First-principles data

[HSE06 + one-dimensional multiphonon theory] wurtzite beryllium oxide, vacant Be site, spin magnetic moments of 2 and 1 μB in charge states 0 and -1, respectively (remark: the carrier changes its orbital on the way; from an extrapolated curve; such values missed their lab check badly, and real capture can be far faster): direct multiphonon hole capture cross-section at 300 K, charge state -1 = 1.2e-14 cm², direct multiphonon hole capture cross-section at 150 K, charge state -1 = 2.3e-14 cm², direct multiphonon hole capture cross-section at 450 K, charge state -1 = 9.2e-15 cm², direct multiphonon hole capture coefficient at 300 K for the defect in charge state -1 = 1.1e-07 cm³/s, activation energy of the hole capture cross section near 300 K for charge state -1 = -0.02 eV
[HISS + one-dimensional multiphonon theory with HSE06 coupling] α-Al2O3 in R-3c, Au on Al's site, net spin 0 μB at charge +2 and 1 μB at charge +1 (remark: such values missed their lab check badly, and real capture can be far faster): direct multiphonon hole capture cross-section at 300 K, charge state +1 = 5.7e-22 cm²
[HSE06 + one-dimensional multiphonon theory] bixbyite In2O3 in Ia-3, Zn on In's site next to a vacancy of In, on the In site with 6 O neighbours at a mean 2.18 Å and the In site with 6 O neighbours at a mean 2.19 Å, net spin 3 μB at charge +1 and 2 μB at charge 0 (remark: the same atoms are lower as another defect; the spin is unsure; the carrier changes its orbital on the way; other routes probably dominate; depends on where the coupling is taken; such values missed their lab check badly, and real capture can be far faster): electron trapping cross-section at 300 K, direct multiphonon mechanism, trap charge +1 before capture = 5.4e-16 cm², electron trapping cross-section at 150 K, direct multiphonon mechanism, trap charge +1 before capture = 2.3e-16 cm², electron trapping cross-section at 450 K, direct multiphonon mechanism, trap charge +1 before capture = 9.6e-16 cm², C_n (300 K, direct multiphonon capture, defect charge q = +1 before capture) = 1.4e-08 cm³/s, activation energy of the electron capture cross-section near 300 K, charge state +1 = 0.04 eV
[r2SCAN + one-dimensional multiphonon theory with HSE06 coupling] cubic boron nitride, H interstitial, total spin moment of 1 μB in the 0 charge state and 0 μB in the -1 charge state, with a metastable structure in the 0 charge state (remark: from an extrapolated curve; other routes probably dominate; such values missed their lab check badly, and real capture can be far faster): direct multiphonon hole capture cross-section at 300 K, charge state -1 = 2.6e-17 cm²
[r2SCAN + one-dimensional multiphonon theory with HSE06 coupling] zinc-blende ZnSe in F-43m, vacancy of Zn, net spin 0 μB at charge 0 and 1 μB at charge -1, in a metastable form at charge -1 (remark: the spin is unsure; one vibration describes it poorly; one charge would lose its carrier to a band; from an extrapolated curve; other routes probably dominate; such values missed their lab check badly, and real capture can be far faster): direct multiphonon hole capture cross-section at 300 K, charge state -1 = 1.5e-23 cm²
[DD-r2SCAN + one-dimensional multiphonon theory with HSE06 coupling] rutile tin dioxide, Mg substitutional on Sn, spin magnetic moments of 2 and 1 μB in charge states 0 and -1, respectively (remark: the carrier changes its orbital on the way; from an extrapolated curve; other routes probably dominate; such values missed their lab check badly, and real capture can be far faster): electron trapping cross-section at 300 K, direct multiphonon mechanism, trap charge 0 before capture = 9.2e-22 cm²
[DD-r2SCAN + one-dimensional multiphonon theory with HSE06 coupling] monoclinic HfO2 in P21/c, Ti on Hf's site next to interstitial H, net spin 1 μB at charge 0 and 0 μB at charge -1, in a metastable form at charge 0 (remark: one charge is never the lowest (negative U); a lower electronic state was found; one vibration describes it poorly; the host also self-traps holes; other routes probably dominate; such values missed their lab check badly, and real capture can be far faster): direct multiphonon hole capture cross-section at 300 K, charge state -1 = 8.5e-20 cm²
[DD-r2SCAN + one-dimensional multiphonon theory with HSE06 coupling] 4H-silicon carbide, N substitutional on C paired with a vacant C site, first defect on the hexagonal (h) and second on the cubic (k) C site, net magnetic moment 1 μB when the charge is 0 and 0 μB when it is -1 (remark: such values missed their lab check badly, and real capture can be far faster): electron trapping cross-section at 300 K, direct multiphonon mechanism, trap charge 0 before capture = 2.5e-18 cm²
[r2SCAN + one-dimensional multiphonon theory with HSE06 coupling] ZnTe in F-43m, interstitial H, net spin 0 μB at charge +1 and 1 μB at charge 0 (remark: one charge is never the lowest (negative U); such values missed their lab check badly, and real capture can be far faster): electron trapping cross-section at 300 K, direct multiphonon mechanism, trap charge +1 before capture = 9.8e-14 cm²
[HSE06 + one-dimensional multiphonon theory] m-zirconia, Pd substitutional on Zr, total spin moment of 2 μB in the +2 charge state and 1 μB in the +1 charge state, with a metastable structure in the +1 charge state (remark: the same atoms are lower as another defect; the host also self-traps holes; such values missed their lab check badly, and real capture can be far faster): direct multiphonon hole capture cross-section at 300 K, charge state +1 = 2.1e-18 cm², direct multiphonon hole capture cross-section at 150 K, charge state +1 = 1.6e-19 cm², direct multiphonon hole capture cross-section at 450 K, charge state +1 = 7e-18 cm², direct multiphonon hole capture coefficient at 300 K for the defect in charge state +1 = 1.3e-11 cm³/s, activation energy of the hole capture cross section near 300 K for charge state +1 = 0.09 eV
[r2SCAN + one-dimensional multiphonon theory with HSE06 coupling] β-Ga2O3 in C2/m, Cd on Ga's site, on the Ga site with 6 O neighbours at a mean 2.00 Å, net spin 2 μB at charge +1 and 1 μB at charge 0 (remark: the host also self-traps holes; such values missed their lab check badly, and real capture can be far faster): direct multiphonon hole capture cross-section at 300 K, charge state 0 = 1.7e-17 cm²
[HSE06 + one-dimensional multiphonon theory] magnesium oxide, Ni substitutional on Mg, spin magnetic moments of 2 and 1 μB in charge states 0 and -1, respectively (remark: such values missed their lab check badly, and real capture can be far faster): electron trapping cross-section at 300 K, direct multiphonon mechanism, trap charge 0 before capture = 2.3e-16 cm², electron trapping cross-section at 150 K, direct multiphonon mechanism, trap charge 0 before capture = 3.3e-16 cm², electron trapping cross-section at 450 K, direct multiphonon mechanism, trap charge 0 before capture = 1.8e-16 cm², C_n (300 K, direct multiphonon capture, defect charge q = 0 before capture) = 4.5e-09 cm³/s, activation energy of the electron capture cross-section near 300 K, charge state 0 = -0.01 eV
[HSE06 + one-dimensional multiphonon theory] silicon, substitutional C dopant paired with a substitutional Te dopant, spin magnetic moments of 1 and 0 μB in charge states +1 and 0, respectively (remark: other routes probably dominate; such values missed their lab check badly, and real capture can be far faster): direct multiphonon hole capture cross-section at 300 K, charge state 0 = 9.2e-18 cm², direct multiphonon hole capture cross-section at 150 K, charge state 0 = 2.9e-18 cm², direct multiphonon hole capture cross-section at 450 K, charge state 0 = 2.8e-17 cm², direct multiphonon hole capture coefficient at 300 K for the defect in charge state 0 = 1.4e-10 cm³/s, activation energy of the hole capture cross section near 300 K for charge state 0 = 0.06 eV
[HISS + one-dimensional multiphonon theory with HSE06 coupling] gallium nitride, As substitutional on N paired with the N self-interstitial, spin magnetic moments of 1 and 0 μB in charge states 0 and -1, respectively (remark: the pair isn't bound at some charges; such values missed their lab check badly, and real capture can be far faster): electron trapping cross-section at 300 K, direct multiphonon mechanism, trap charge 0 before capture = 3.5e-16 cm²
[HISS + one-dimensional multiphonon theory with HSE06 coupling] α-quartz silica, S substitutional on O paired with a Sn substitutional on Si, spin magnetic moments of 0 and 1 μB in charge states 0 and -1, respectively (remark: one vibration describes it poorly; near or past the s-wave limit, so it only shows fast capture; such values missed their lab check badly, and real capture can be far faster): electron trapping cross-section at 300 K, direct multiphonon mechanism, trap charge 0 before capture = 1.8e-13 cm²
[HSE06 + one-dimensional multiphonon theory] aluminum nitride, S substitutional on N paired with a vacant Al site, spin magnetic moments of 3 and 2 μB in charge states +1 and 0, respectively (remark: the spin is unsure; the carrier changes its orbital on the way; such values missed their lab check badly, and real capture can be far faster): direct multiphonon hole capture cross-section at 300 K, charge state 0 = 1.2e-16 cm², direct multiphonon hole capture cross-section at 150 K, charge state 0 = 1.2e-16 cm², direct multiphonon hole capture cross-section at 450 K, charge state 0 = 1.6e-16 cm², direct multiphonon hole capture coefficient at 300 K for the defect in charge state 0 = 1.1e-09 cm³/s, activation energy of the hole capture cross section near 300 K for charge state 0 = 0.01 eV